Simulation summary

| Crystal | Case | Method | Remark | Result |
|---|---|---|---|---|
| SiH3Cl adsorption complex on OH-covered amorphous Al2O3, with 7.2 OH groups/nm² | molecularly adsorbed at 0.90 per nm² | r2SCAN+rVV10 | one small patch, and a learned potential made the glass; the surface is metastable, as it has a lower form; a bond of the surface opens | energy cost of deforming the surface to its adsorbed geometry 0.47 eV; distortion energy of the adsorbate, E_dist,ads 1.11 eV; interaction energy of the strained adsorbate and surface in the distortion/interaction analysis -2.64 eV; nonlocal dispersion contribution to the adsorption energy -0.29 eV; adsorption-induced change in zero-point energy 0.07 eV; maximum adsorbate vibrational wavenumber (harmonic approximation) 2264 1/cm |
| hydrogenated amorphous silicon carbonitride (SiCN:H) with 39% H (modelled as Si36N22C28H54) | one Kr atom, at one cell's lowest site, centred 2.37 Å from the nearest atom of the undisturbed glass, closest contact Kr to H 2.42 Å | r2SCAN+rVV10 | not checked against measurements; the glass is a bond-switching model | E_sol (vs. free gas, < 0 if bound) -0.03 eV; zero-point correction to the dissolution energy 0.01 eV |